Calculated properties

1. Ga-Zn-O in the amorphous phase (Ga:Zn at. ratio 5:1), O atom (bonded to 2 Ga; to 3 Ga without the defect; 3.72 Å from the defect) at an O vacancy (charge +2; the missing O was bonded to 3 Ga; nearest metals Ga at 2.0 Å, Ga at 2.2 Å, Ga at 2.2 Å, Ga at 3.1 Å and Ga at 3.6 Å): LAK on r²SCAN geometries (remark: such values missed their lab check; a learned potential made the glass; the sign means little, as η is near 1) nuclear quadrupole coupling constant C_Q of ¹⁷O 4.64 MHz
2. non-crystalline Ga$_2$O$_3$, Ga atom (bonded to 4 O at 1.78 to 1.94 Å), melt-quench model no. 5, without defects: LAK on r²SCAN geometries (remark: such values missed their lab check; a learned potential made the glass; the sign means little, as η is near 1) ⁷¹Ga quadrupole coupling C_Q (eQV_zz/h) 27.1 MHz
3. aqueous [La(C4H3O6)(H2O)6], tricapped trigonal prismatic, singlet, ligand bound by 1 alcohol O, 1 alcohol OH and 1 carboxyl O, protonated at coordinated alcohol O; ligand, in any protonation state: L-tartrate: ωB97M-V/SMD//B3LYP-D4 with no outer waters La–O(ligand alcohol) Wiberg bond index 0.51, La–O(carboxyl) Wiberg bond index 0.26, WBO(La–OH, ligand alcohol) 0.20, lowest La–H2O bond order (Wiberg) 0.21, largest Wiberg index between lanthanum and any aqua ligand 0.25
4. adsorbate-free Mo (110) facet, Si atom (in C2H6FSi; bonded to F and 2 C, and to 2 Mo of the surface) of reacted SiMe3F (split into C2H6FSi (on Mo) and CH3 (on Mo)), surface coverage 0.89 nm⁻²: r²SCAN on r²SCAN+rVV10 geometries (remark: other products may be lower) ground-state partial charge on Si from Bader analysis 1.76 e, Bader atomic charge q(Si) in the core-hole final state, hole charge counted 1.14 e, Bader electron gain ΔN of the adsorbate in response to core ionization (overestimates the transferred charge) 0.92
5. bare NiSi(010), in the setting Pnma, whose b is the shortest axis, C atom (bonded to H, 2 C and Ru, and to Ni of the surface) of intact adsorbed RuCp2, coverage 0.89 per nm²: PBEsol ΔSCF on r²SCAN+rVV10 geometries (remark: not checked against measurements; the thin slab distorts; the surface is metastable, as it has a lower form; partly dissociated, with a bond stretched by over 18%) C 1s core-level shift relative to C bonded to H, 2 C and Ru in gas-phase RuCp2 (adsorbate-free surface's work function added) -0.69 eV
6. pre-reaction complex for the gas-phase abstraction reaction Ti(CH$_3$)Cl$_3$ + CH$_3$ → Ti(CH$_3$)Cl$_2$ + CH$_3$Cl, in the doublet electronic state: r²SCAN-D4//ωB97X-D3(BJ) (remark: not checked against measurements) ΔH(298 K) relative to separated reactants -7.4 kJ mol⁻¹
7. Hf on Ta's site in amorphous TaB2, mean over sites: r²SCAN (remark: not checked against measurements; a learned potential made the glass) ΔE$_{sub}$, reference: bulk Hf, bulk Ta -0.55 eV
8. aqueous conversion of [Sn(SO4)(OH)(H2O)2]⁻ (distorted seesaw, singlet, ligand bound by 1 sulfuryl O) to [Sn(SO4)(OH)(H2O)]⁻ (trigonal pyramidal, singlet, ligand bound by 1 sulfuryl O), balanced by liquid water; ligand, in any protonation state: sulfate: PBE0-D3(BJ)/SMD//B3LYP-D4 with no outer waters (remark: not checked against measurements) standard Gibbs energy change (ΔG°, 25 °C) -12.8 kJ mol⁻¹
9. Si(100)-(2×1):Br with one Br on each dimer atom, etch step (*Si)2(*SiBr)SiBr + F(g) → (*Si)2SiBrF + *SiBr• (F• breaking the Si-Si dimer bond), lateral cell area of 1.18 nm²: r²SCAN+rVV10 (remark: its electronic state is in doubt; other bonds change too; the etchant has already bound at the start; the saddle may be that of another motion) zero-point energy correction to the transition-state energy, relative to the separated reactants 0.02 eV
10. a shorted capacitor of polar (Pca21) HfO2 (111) between Ru(0001) electrodes, 6 cation planes thick, hcp Ru strained to fit the film, abrupt single-domain model, polarization counted from cubic fluorite, with 1/2 H added for each outermost cation at its top interface, polarized away from the top interface: HSE06 band edges on the r²SCAN+rVV10 line-up (remark: this method missed its lab check) Φ$_n$ (P pointing away from the interface) 2.69 eV, electron Schottky barrier height with polarization pointing toward the interface 2.76 eV, p-type SBH (polarization away from the interface) 3.42 eV, hole injection barrier at the electrode to which the polarization points 3.35 eV
11. amorphous In-Ga oxide (In:Ga = 1:1), O atom (neighbours Ga at 1.88 Å (which has 4 O), In at 2.05 Å (4 O), In at 2.13 Å (5 O)), defect-free, quenched sample 7: r²SCAN (remark: not checked against measurements; a learned potential made the glass) O 1s BE shift (initial state only) vs. mean O BE of the defect-free film 0.53 eV
12. AlN(10-10), with one F on each top Al and one H on each top N, etch step *Al + *NH2 + HF(g) → *Al-F + NH3(g) (HF turning NH2 into NH3; once the site has reacted with 1 HF), 0.93 nm² cell: HSE06-D3(BJ)//r²SCAN+rVV10 (remark: not checked against measurements; a higher saddle may lie on the way; the saddle covers only a later part of the step; the saddle covers only part of the step) transition-state energy relative to the adsorbed products 1.60 eV
13. amorphous In-Ga oxide (In:Ga = 1:5), O atom (bonded to 3 Ga; 2.50 Å from the defect) at interstitial H (charge -1; as H on metal; nearest metals Ga at 1.6 Å, Ga at 2.3 Å, Ga at 2.4 Å, Ga at 2.8 Å and Ga at 3.0 Å): HSE06 on r²SCAN geometries (remark: such values missed their lab check; a learned potential made the glass; usually not the lowest form at this charge) nuclear quadrupole coupling constant C_Q of ¹⁷O 5.76 MHz
14. 3C-SiC, Ni dopant on a Si site (NiSi), 3C polytype, charge 0, spin 1, about Cs symmetry, nucleus: Si with 4 C at 1.88 to 1.90 Å, 3.1 Å from the atom with the most spin, mean of 2 alike: HSE06 (remark: the isotropic part lacks core polarization) Si-29 contact hyperfine constant -8.28 MHz, ²⁹Si dipolar hyperfine coupling T (A∥ = a$_{iso}$ + 2T) -0.53 MHz
15. α-quartz SiO$_2$(0001) surface at a geminal hydroxyl coverage of 9.7 nm⁻², Cl atom (bonded to In; one of 3 alike) of intact adsorbed InCl3, surface coverage 0.70 nm⁻²: HSE06 ΔSCF on r²SCAN+rVV10 geometries (remark: not checked against measurements) Cl 2p3/2 BE shift (reference: Cl attached to In in InCl$_3$ vapor) -1.40 eV
16. HfSiO4 [I41/amd], N on O's site next to Si on Hf's site, charge -2, spin 1/2, about C1 symmetry, nucleus: O with 1 Si at 1.60 Å and 1 Hf at 2.01 Å, 2.55 Å from the atom with the most spin: r²SCAN on HSE06 geometries (remark: in a test radical the isotropic part was over 25% off the all-electron value) ¹⁷O isotropic hyperfine coupling constant -17.1 MHz, uniaxial hyperfine constant b of the oxygen-17 nucleus (A∥ = a + 2b) -3.41 MHz
17. hydroxylated (111)-oriented slab of bixbyite Y$_2$O$_3$ with 3.1 bridged OH groups per nm², C atom (in C2H5Zn; bonded to 3 H and C) of the adsorbed product of the step O-H* + ZnEt2 → O-ZnEt* + C2H6, surface coverage 0.52 nm⁻²: r²SCAN on r²SCAN+rVV10 geometries (remark: the product may have lower forms) ground-state partial charge on C from Bader analysis 0.01 e, Bader atomic charge q(C) in the core-hole final state, hole charge counted -1.07 e, Bader electron gain ΔN of the adsorbate in response to core ionization (overestimates the transferred charge) 0.13
18. interstitially incorporated Au in amorphous SiO$_2$, -1 charge state, Fermi level at the middle of the gap, averaged over supercells using the most stable site in each: DD-PBE0 on r²SCAN geometries (remark: not checked against measurements; a learned potential made the glass) E$_{sol}$ (ref. free Au atom) 2.22 eV
19. amorphous Al$_2$O$_3$ with a surface fluorine density of 7.2 nm⁻², surface Al atom (bonded to F and 3 O, and to C of the adsorbate; 1.4 Å below the adsorbate-free surface's top heavy atom) beside intact adsorbed GaEt3, surface coverage 0.90 nm⁻²: PBEsol ΔSCF on r²SCAN+rVV10 geometries (remark: its lab check passed, but had no case like this; one small patch, and a learned potential made the glass; the surface is metastable, as it has a lower form; its calibration, in a metal, may not carry over; a bond of the surface opens) Al 2p3/2 core-level binding energy (CLBE, from the surface's pre-adsorption vacuum level, aligned to one measured peak) 81.36 eV
20. amorphous In-Zn oxide (In:Zn = 1:2), In atom (bonded to 5 O and 1 H; to 5 O without the defect; 2.18 Å from the defect) at interstitial H (charge -1; as H on metal; nearest metals Zn at 1.6 Å, In at 2.2 Å, Zn at 2.4 Å, Zn at 3.1 Å and In at 3.3 Å): r²SCAN (remark: not checked against measurements; a learned potential made the glass; usually not the lowest form at this charge; without the cell's charged background, about 0.2 eV higher per unit of positive charge; with the core hole its sign may differ) In 1s BE shift (initial state only) vs. mean In BE of the defect-free film -0.10 eV, initial-state ΔBE(In 1s) vs. the same atom without the defect -0.17 eV
21. Mg-doped BP (F-43m, 3.12% of B sites substituted, 1.3×10²¹ cm⁻³), non-SOC calculation, ordered array of neutral impurities, host at its undoped r2SCAN lattice constants: TASK on r²SCAN geometries (remark: not checked against measurements) Fermi-surface spectral weight of the unfolded band 56 %, Mg band character at E$_F$ 2.8 %, projected weight of the undoped band on the atom to be replaced, at the Fermi surface 1.3 %
22. H diffusion into the stepped Rh(211) surface, H coverage 9.9 nm⁻² (7 atoms/cell), the most weakly held atom hopping from its lowest-energy site in the top 2.15 Å to its lowest-energy site 2.15–4.3 Å down, the rest remaining on the surface, no tunneling: BEEF-vdW + harmonic transition-state theory on rescaled rev-vdW-DF2 geometries and vibrations (remark: not checked against measurements) log₁₀(k/s⁻¹) at 200 °C 7.5, log₁₀(k/s⁻¹) at 300 °C 8.4, log₁₀(k/s⁻¹) at 400 °C 9.1
23. Ru(CO)$_4$* dissociation to Ru(CO)$_3$* + CO* on CO-precovered Ru(0001) (7.9 CO nm⁻²), simulation cell of 1.02 nm² in the surface plane: rev-vdW-DF2 (remark: this method missed its lab check on clean surfaces' barriers; only an estimate, as no saddle converged) apparent activation barrier, referenced to the gas-phase reactant -3.25 eV
24. clean m-HfO$_2$(-111), C atom (bonded to 3 H and C; one of 2 alike) of intact adsorbed AlMe2(OiPr), surface coverage 0.76 nm⁻²: r²SCAN on r²SCAN+rVV10 geometries ground-state partial charge on C from Bader analysis 0.04 e, Bader atomic charge q(C) in the core-hole final state, hole charge counted -1.12 e, Bader electron gain ΔN of the adsorbate in response to core ionization (overestimates the transferred charge) 0.11, range (max − min) of C 1s shifts over like atoms in the initial-state approximation 0.19 eV
25. SiO$_2$/Si$_3$N$_4$, Si atom (bonded to 1 O at 1.62 Å and 3 N at 1.73 to 1.79 Å; bonded to the added O; 3.1 Å into the amorphous Si3N4 from the interface) at interstitial O (charge 0; 2.9 Å into the amorphous Si3N4 from the interface) in a stack: HSE06 ΔSCF (remark: atoms' shifts narrowly missed their lab check; one small model of the interface; atoms move off their sites; the frozen core made Si's shifts 12% too large in test molecules) Si 2p binding energy shift relative to the average inside the defect-free amorphous Si$_3$N$_4$ 0.67 eV
26. gaseous [GaF3]2, name: gallium trifluoride dimer: binary-encounter-Bethe (BEB) theory on G0W0 levels//ωB97X-D3(BJ) (remark: not checked against measurements) k$_{ion}$ (Maxwellian electrons, k$_{BT}$ = 2 eV) 2.2e-17 m³/s, k$_{ion}$ (Maxwellian electrons, k$_{BT}$ = 3 eV) 4.3e-16 m³/s, k$_{ion}$ (Maxwellian electrons, k$_{BT}$ = 5 eV) 5.3e-15 m³/s, k$_{ion}$ (Maxwellian electrons, k$_{BT}$ = 10 eV) 4.5e-14 m³/s
27. gas-phase conversion of GaH(CH$_3$)$_2$ to GaH$_2$(CH$_3$) via protonolysis by H$_2$ with release of CH$_4$: ωB97X-D3(BJ) entropy of activation at 298 K and 1 bar (singlet pathway, from separated reactants) -115.4 J/(mol K), ZPE(TS) − ΣZPE(isolated reactants) for the singlet path 13.1 kJ mol⁻¹
28. a regular O atom near the interface of Al2O3 on cation-terminated In0.5Ga0.5As(001), 0.8 Å into the amorphous Al2O3 from interface 2, the lower cation-terminated (001) face of In0.5Ga0.5As against Al2O3, total charge +1, reaction: H in a bond of the channel → H on the interface's O: HISS (remark: one path at one site in one model; the bonds that change differ from those named; the products have a lower arrangement; not checked against measurements) reverse barrier 1.11 eV, E$_{FS}$ − E$_{IS}$ -0.01 eV
29. Ru(C$_2$H$_5$)F$_4$* on Al/Ru-terminated RuAl(110): RPBE//rev-vdW-DF2 (remark: the same calculation in rev-vdW-DF2 missed its lab check; some starts fell apart, so it may be short-lived) formation energy relative to Ru(s), CH$_4$(g), HF(g) and H$_2$(g) 1.76 eV
30. In-Zn-O in the amorphous phase (In:Zn at. ratio 2:1), O atom (neighbours Zn at 1.93 Å (which has 4 O), Zn at 2.12 Å (4 O), In at 2.12 Å (5 O), In at 2.24 Å (6 O)), sample 6, generated by quenching, no defect introduced, smeared by 1 eV, energy axis anchored to the peak position measured for ZnO: r²SCAN with half a core hole (remark: such values missed their lab check; a learned potential made the glass) rising-edge energy at 0.25 Mb in the O K-edge absorption spectrum 531.59 eV, center of gravity of the O K-edge absorption from 528 to 548 eV 538.55 eV, position of the 1st of 3 absorption peaks at the O K edge 533.9 eV, O K-edge XAS peak position (peak 2 of 3) 536.8 eV, O K-edge absorption peak energy (3rd of 3 peaks) 539.4 eV
31. a 2-atom Co cluster on bare hexagonal La2O3(0001), lowest form found, unreacted with the surface: rev-vdW-DF2 (remark: the same calculation in r2SCAN+rVV10 missed its lab check) binding energy per atom relative to isolated adatoms (positive = bound) 1.11 eV, E_(N−1) + E$_1$ − E$_N$ (adsorbed clusters and isolated adatom) 2.22 eV, energy per metal atom referenced to the bulk phase of the metal 2.56 eV, energy released per atom on forming the adsorbed cluster from free gas-phase atoms (positive if exothermic) 2.61 eV
32. WSi$_2$ [I4/mmm, no. 139], freestanding [100]-oriented nanowire, 2.04 nm in diameter,, 78 atoms/cell, cell formula W$_{26}$Si$_{52}$: r²SCAN (remark: not checked against measurements; magnetic here, unlike the bulk, perhaps spuriously) excess energy with respect to bulk at 0 K 0.461 eV atom⁻¹, energy relative to bulk, normalised to the nominal surface area (T = 0 K) 2.80 J m⁻²